At the scalar-relativistic CCSD(T) level, a single gas-phase pair of neutral O and Ar atoms (lowest state found, referenced to the free atoms) (remark: not checked against measurements) shows an energy relative to the separated atoms at R = 0.35 Å of 958.1 eV, an energy relative to the separated atoms at R = 0.4 Å of 694.1 eV, an energy relative to the separated atoms at R = 0.45 Å of 521.4 eV, an energy relative to the separated atoms at R = 0.5 Å of 401.0 eV, an energy relative to the separated atoms at R = 0.6 Å of 234.8 eV and an energy relative to the separated atoms at R = 0.7 Å of 132.1 eV.
According to r²SCAN-D4//ωB97X-D3(BJ), the gas-phase dissociative ionization e⁻ + GeF3Br → GeF3 + Br⁺ + 2 e⁻ (remark: not checked against measurements) has a reaction threshold energy from thermochemistry at 0 K of 15.18 eV.
According to r²SCAN+rVV10 on rescaled rev-vdW-DF2 geometries, the Si-terminated NiSi2(111) surface with one Si atom at 4.6 Å depth replaced by F (F moves off-site on relaxation) (remark: the same calculation in rev-vdW-DF2 missed its lab check on pure metals) has an E_sub (F from HF(g) − ½H2(g), Si to Si(s)) of 1.87 eV.
At the transition-state theory with Eckart tunneling on ωB97M-V//ωB97X-D3(BJ) level, the vapor-phase conversion of SiHCl3 and SiH3N(CH3)2 into SiCl3N(CH3)2 and SiH4 by exchange of ligands (remark: not checked against measurements; part of the path wasn't followed, so the barrier may be higher) shows a decadic logarithm of the fraction of reactive collisions in the infinite-pressure limit at 100 °C of -18.1, a decadic logarithm of the fraction of reactive collisions in the infinite-pressure limit at 200 °C of -15.7, a decadic logarithm of the fraction of reactive collisions in the infinite-pressure limit at 300 °C of -14.1 and a decadic logarithm of the fraction of reactive collisions in the infinite-pressure limit at 400 °C of -13.0.
According to HSE06 on r²SCAN+rVV10 geometries, polar o-HfO2 with 6.25% of the cations replaced by Sr, placed by filling adjacent cation planes normal to its b axis in turn, and 3.12% of the O sites vacant for compensation (homogeneous switching via polar/spacer layer exchange, stress-free Hf30Sr2O62 cell) has a calculated energy band gap (at the transition state) of 5.05 eV.
According to r²SCAN+rVV10, Zn-Zr co-doped wurtzite AlN with 16.7% Zn and 16.7% Zr on the cation sites ((0001) thin film under +1% biaxial strain, one quasirandom Al32Zn8Zr8N48 supercell) has an effective coordination number (ECN) of N of 3.8 and an average bond distance of N to its bonded neighbors of 1.946 Å.
At the LDA level, Ca-substituted ZnO in the rocksalt structure (Ca cation-site fraction 8.33%) (cell and ions relaxed to zero stress, single Zn44Ca4O48 SQS cell) (remark: the same calculation in r2SCAN+rVV10 missed its lab check) shows an energy difference from the wurtzite phase, E − E_wurtzite of 164.5 meV per formula unit.
According to HSE06 on r²SCAN geometries, an H atom (neighbours Zn at 1.67 Å (which has 2 O), Zn at 1.77 Å (4 O); nearest O at 2.30 and 2.66 Å) at an O vacancy holding two H (charge +1; as two H on metals; the missing O was bonded to 4 Zn; nearest metals Zn at 1.7 Å, Zn at 2.0 Å, Zn at 2.5 Å, Zn at 3.2 Å and Zn at 3.5 Å) in amorphous oxide of In and Zn in the atomic ratio 1:3 (remark: a learned potential made the glass; the structure isn't a minimum in HSE06; this form is never the stable one in HSE06) has an isotropic part of the ¹H hyperfine tensor of 520 MHz, a principal hyperfine parameter Aii of ¹H (smallest in magnitude) of 518 MHz, a ¹H A-tensor principal value (middle by absolute value) of 519 MHz and an A_max(¹H) (hyperfine principal value of largest magnitude) of 523 MHz.
According to r2SCAN, C on Si's site next to O on C's site in 4H-SiC [P63mc] (in its lowest form at each charge) (remark: not checked against measurements) has a relaxation volume of the defect with charge +2, electron chemical potential at the VBM of -8.4 Å³, a relaxation volume ΔV_rel of the +2 charge state, Fermi energy at the conduction band edge of -7.7 Å³, a linear strain dependence of the formation energy under in-plane biaxial tension on (001), defect charge +2, Fermi level pinned at the valence band edge of 75 meV/%, a rate of change of the formation energy with uniaxial-stress tensile strain along [100], q = +2, Fermi energy at the valence band edge, lowest value over orientations of -25 meV/% and a formation energy change per unit tensile strain under [100] uniaxial stress, highest value over orientations, q = +2, EF at the valence band maximum of 139 meV/%.
According to r2SCAN, an interstitial hydrogen atom adjacent to an interstitial hydrogen atom in wurtzite GaN (charge 0, C3v symmetry, atom: one of the defect's two H, with 1 H as neighbours) has an ωE (stiffest axis, all other atoms clamped) of 3160 cm⁻¹, a ν̃_E (intermediate-stiffness axis, all other atoms fixed) of 1081 cm⁻¹ and a single-atom vibrational frequency in the softest direction with all other atoms frozen of 1073 cm⁻¹.
At the HSE06 on r²SCAN geometries level, an O atom (bonded to 1 In and 2 Ga; 3.77 Å from the defect) at an O vacancy (charge +2; the missing O was bonded to 3 In and 1 Ga; nearest metals In at 2.1 Å, Ga at 2.3 Å, In at 2.5 Å, In at 3.0 Å and Ga at 3.3 Å) in amorphous InGaZnO4 (remark: such values missed their lab check; a learned potential made the glass; includes a lasting rearrangement of the glass) shows a ¹⁷O C_Q of 5.54 MHz.
According to r²SCAN+rVV10, the reaction O-H* + Si2Cl6 → O-Si(SiCl3)Cl2* + HCl at a full inhibitor layer of (dimethylamino)trimethylsilane (bound by SiMe3(NMe2) + H* → SiC3H9* + C2H7N; 2.8 per nm²), less one molecule per cell, on amorphous SiO2 with 4.1 OH per nm² (1.45 nm² cell) (remark: not checked against measurements; one patch of a glass that a learned potential made; the slab has a lower form) has an ETS − E(separated reactants) of 0.71 eV, an activation barrier from the adsorbed state of 1.28 eV, a ΔETS, inhibited minus uninhibited surface, each at its best site of 0.69 eV, a reaction energy to the adsorbed products, relative to the separated reactants of -0.21 eV and a net reaction energy with reactants and products at infinite separation of 0.11 eV.